DFT (r2SCAN) run on TlNi3S3 (P63/m) finished: density = 6.09 g/cm³, energy above competing phases = 25 meV/atom, cohesive energy = 4.00 eV/atom, states at Fermi level = 0.11 per eV per atom
optB86b-vdW run on TiTe₅ (Cmcm) finished: density = 6.04 g/cm³, energy above competing phases = 6 meV/atom, states at Fermi level = 0.21 per eV per atom
DFT (r2SCAN) run on K₃Nd(PO₄)₂ (P2₁/m) finished: density = 3.74 g/cm³, energy above competing phases = -46 meV/atom; vs lab value: density = 3.75 g/cm³ (monoclinic, from lattice constants)
r2SCAN+U+rVV10 run on sarcopside-type Ni3(PO4)2 (P21/c) finished: density = 4.44 g/cm³, energy above competing phases = -24 meV/atom
r2SCAN+rVV10 run on Li₂CdSnSe₄ (Pna2₁) finished: density = 4.48 g/cm³, energy above competing phases = -19 meV/atom, cohesive energy = 3.27 eV/atom; vs lab value: Li2CdSnSe4 (orthorhombic): density = 4.511 g/cm³ (calculated from X-ray cell)
r2SCAN+rVV10 run on AcBiTe (I4/mmm) finished: density = 8.86 g/cm³, energy above competing phases = 9 meV/atom, cohesive energy = 4.39 eV/atom, states at Fermi level = 0.11 per eV per atom
r2SCAN+D4 run on 1T-PtSe2 (P-3m1) finished: density = 9.06 g/cm³, energy above competing phases = -108 meV/atom, states at Fermi level = 0.03 per eV per atom; vs lab value: density = 9.53 g/cm³
DFT (r2SCAN) run on Mg₁₆Hf₇ZrO₃₂ (C2/m) finished: density = 5.21 g/cm³, energy above competing phases = 90 meV/atom, cohesive energy = 6.24 eV/atom
DFT (r2SCAN) run on wolframite-type scandium tantalate finished: density = 6.89 g/cm³, energy above competing phases = -72 meV/atom, cohesive energy = 7.35 eV/atom
r2SCAN+U run on Cu16In7RhO32 (C2) finished: density = 7.01 g/cm³, energy above competing phases = 58 meV/atom
r2SCAN+rVV10 run on Cu₂MgSnTe₄ (I4̄2m) finished: density = 5.49 g/cm³, energy above competing phases = 28 meV/atom, cohesive energy = 3.30 eV/atom
DFT (r2SCAN) run on Sc5Mo2 (I4/mmm) finished: density = 4.51 g/cm³, energy above competing phases = 50 meV/atom, cohesive energy = 4.44 eV/atom, states at Fermi level = 0.63 per eV per atom